Simulation summary

formula; symmetry; system; method; remark; result
(0001) face of low quartz (α-SiO₂), terminated by geminal silanols at 9.7 per nm²; -; B atom (bonded to 3 F, and to O of the surface) of intact adsorbed BF3, coverage 0.70 per nm²; r²SCAN ΔSCF on r²SCAN+rVV10 geometries; not checked against measurements; "B 1s CLS relative to B coordinated to 3 F in an isolated BF₃ molecule -2.62 eV; initial-state B 1s chemical shift referenced to B bonded to 3 F atoms in the free BF₃ molecule -0.86 eV; B 1s final-state shift (screening part only) vs. B bonded to 3 F in BF₃(g) -1.76 eV"
c-BN; -; vacant nitrogen site, charge +3, atom: B with 3 N at 1.46 Å, 1.9 Å from the defect; PBEsol ΔSCF on r²SCAN geometries; "such values missed their lab check, which had only other elements; less sure, as charge may have moved towards the hole"; B 1s core-level shift relative to the perfect crystal 2.19 eV
surface-hydroxylated (0001) α-Al₂O₃ (areal density of bridging OH = 15.3 nm⁻²); -; B atom (bonded to 3 Br, and to O of the surface) of intact adsorbed BBr3, coverage 0.73 per nm²; r²SCAN ΔSCF on r²SCAN+rVV10 geometries; "not checked against measurements; a bond of the surface opens"; "B 1s CLS relative to B coordinated to 3 Br in an isolated BBr₃ molecule -2.33 eV; initial-state B 1s chemical shift referenced to B bonded to 3 Br atoms in the free BBr₃ molecule -1.44 eV; B 1s final-state shift (screening part only) vs. B bonded to 3 Br in BBr₃(g) -0.89 eV"
4H-SiC; -; boron–oxygen complex (B_C–O_C), 4H polytype, charge -1, on the C site with 4 Si at 1.89 Å, atom: B with 4 Si at 1.92 to 1.99 Å, part of the defect; PBEsol ΔSCF on r²SCAN geometries; such values missed their lab check, which had only other elements; B 1s core-level binding energy shift relative to substitutional B on the Si site in charge state -1 -3.27 eV
bare C54-TiSi2(001); -; B atom (bonded to 3 Cl, and to Si of the surface) of intact adsorbed BCl3, coverage 0.64 per nm²; r²SCAN ΔSCF on r²SCAN+rVV10 geometries; "not checked against measurements; the thin slab distorts; the surface is metastable, as it has a lower form"; "shift in B 1s core ionisation energy (binding energy plus adsorbate-free surface work function) relative to boron attached to 3 Cl in BCl₃ gas -4.69 eV; B 1s BE shift due to initial-state effects, relative to B with bonds to 3 Cl in BCl₃ vapor, with the adsorbate-free surface's WF added -1.66 eV; screening contribution to the B 1s binding energy shift with respect to B bound to 3 Cl in gaseous BCl₃, with the work function of the adsorbate-free surface added -3.03 eV"
bare (110)-oriented molybdenum surface; -; "B atom (in BH2; bonded to 2 H, and to 4 Mo of the surface) of the adsorbed product of the step BH3 → BH2* + H*, coverage 0.89 per nm²"; r²SCAN ΔSCF on r²SCAN+rVV10 geometries; "not checked against measurements; the product may have lower forms"; "shift in B 1s core ionisation energy (binding energy plus adsorbate-free surface work function) relative to boron attached to 3 H in BH₃ gas -5.12 eV; B 1s BE shift due to initial-state effects, relative to B with bonds to 3 H in BH₃ vapor, with the adsorbate-free surface's WF added 0.24 eV; screening contribution to the B 1s binding energy shift with respect to B bound to 3 H in gaseous BH₃, with the work function of the adsorbate-free surface added -5.36 eV"
cubic BAs; F4̄3m, no. 216; antimony at the boron position, charge +2, atom: B with 4 As at 2.05 to 2.08 Å, 3.5 Å from the defect; PBEsol ΔSCF on r²SCAN geometries; such values missed their lab check, which had only other elements; B 1s core-level shift relative to the perfect crystal 0.84 eV
Si2N2O; Cmc21; B on Si's site next to interstitial H, charge 0, atom: B with 3 N at 1.48 to 1.49 Å, part of the defect; r²SCAN ΔSCF; such values missed their lab check, which had only other elements; "B 1s core-level binding energy shift relative to substitutional B on the Si site in charge state -1 0.39 eV; B 1s initial-state CLS vs. B_Si (q = -1) 0.54 eV; B 1s XPS shift due to final-state effects (referenced to boron substituting for silicon in the -1 charge state) -0.15 eV"